crystal, space group, system, functional, remark, isotropic ²⁷Al HFCC [MHz], b(²⁷Al) = (A∥ − A_iso)/2 [MHz]
wurtzite AlN, P63mc, "Sb on N's site, charge +1, spin 1/2, about C3v symmetry, nucleus: Al with 4 N at 1.88 to 1.89 Å, 4.56 Å from the atom with the most spin, mean of 6 alike", r2SCAN on HSE06 geometries, the isotropic part lacks core polarization, 0.69, 0.39